Task: estimate the r2SCAN meta-GGA result for F9PdTl3Zn2 (P-3m1, trigonal).
Answer: mean Bader atomic volume of thallium 24.8 Å3, mean Bader atomic volume of zinc 8.4 Å3, mean Bader atomic volume of palladium 14.0 Å3 and mean Bader atomic volume of fluorine 12.7 Å3